DFT results

PBEsol on r²SCAN geometries predicts that vacancy-assisted cadmium migration in Al3 Sc1 (space group Pm-3m, No. 221) (on Al's site, paired with a vacancy of Al, rich limits set by the pure elements or spontaneous vacancies, ignoring other compounds) (remark: the same calculation in r2SCAN missed its lab check; diffusion in real samples may be far faster) has an Al-rich activation energy for diffusion via equilibrium vacancies of 2.56 eV and a Sc-rich activation energy for diffusion via equilibrium vacancies of 1.93 eV.

r²SCAN predicts that vacancy-assisted iron migration in C1 W1 (space group P-6m2, No. 187) (on W's site, paired with a vacancy of W, rich limits set by the pure elements or spontaneous vacancies, ignoring other compounds) (remark: this method missed its lab check; diffusion in real samples may be far faster) has a W-rich activation energy for diffusion via equilibrium vacancies of 9.79 eV and a C-rich activation energy for diffusion via equilibrium vacancies of 9.32 eV.

RPBE on r²SCAN geometries predicts that vacancy-assisted cobalt migration in Si2 Zr1 (space group Cmcm, No. 63) (on Zr's site, paired with a vacancy of Zr, axes c < a < b, rich limits set by the pure elements or spontaneous vacancies, ignoring other compounds) (remark: the same calculation in r2SCAN missed its lab check; diffusion in real samples may be far faster) has a Zr-rich activation energy for diffusion via equilibrium vacancies of 5.84 eV and a Si-rich activation energy for diffusion via equilibrium vacancies of 4.18 eV.

r²SCAN gives vacancy-assisted nickel migration in N1 V1 (space group P-6m2, No. 187) (on N's site, paired with a vacancy of N, rich limits set by the pure elements or spontaneous vacancies, ignoring other compounds) (remark: this method missed its lab check; a lower path may be missing; diffusion in real samples may be far faster) a V-rich activation energy for diffusion via equilibrium vacancies of 3.63 eV and a N-rich activation energy for diffusion via equilibrium vacancies of 6.34 eV.

r²SCAN gives Ta migration by the vacancy mechanism in ZrC (space group Fm-3m) (on Zr's site, paired with a vacancy of Zr, rich limits set by the pure elements or spontaneous vacancies, ignoring other compounds) (remark: this method missed its lab check; a lower path may be missing; diffusion in real samples may be far faster) a Zr-rich activation energy for diffusion via equilibrium vacancies of 12.65 eV and a C-rich activation energy for diffusion via equilibrium vacancies of 11.51 eV.

RPBE on r²SCAN geometries gives Be migration by the vacancy mechanism in IrO2 (space group P42/mnm) (on Ir's site, paired with a vacancy of Ir, rich limits set by the pure elements or spontaneous vacancies, ignoring other compounds) (remark: the same calculation in r2SCAN missed its lab check; a structure wasn't relaxed in its final electronic state; a lower path may be missing; diffusion in real samples may be far faster) an Ir-rich activation energy for diffusion via equilibrium vacancies of 5.40 eV and an O-rich activation energy for diffusion via equilibrium vacancies of 3.58 eV.

optB86b-vdW on r²SCAN geometries gives vacancy-assisted hafnium migration in Al3 Ni2 (space group P-3m1, No. 164) (on Al's site, paired with a vacancy of Al, rich limits set by the pure elements or spontaneous vacancies, ignoring other compounds) (remark: the same calculation in r2SCAN missed its lab check; an upper bound; diffusion in real samples may be far faster) a Ni-rich activation energy for diffusion via equilibrium vacancies of 2.37 eV and an Al-rich activation energy for diffusion via equilibrium vacancies of 3.39 eV.

RPBE on r²SCAN geometries predicts that vacancy-assisted palladium migration in N1 V2 (space group P-31m, No. 162) (on V's site, paired with a vacancy of V, rich limits set by the pure elements or spontaneous vacancies, ignoring other compounds) (remark: the same calculation in r2SCAN missed its lab check; diffusion in real samples may be far faster) has a V-rich activation energy for diffusion via equilibrium vacancies of 4.70 eV and a N-rich activation energy for diffusion via equilibrium vacancies of 3.43 eV.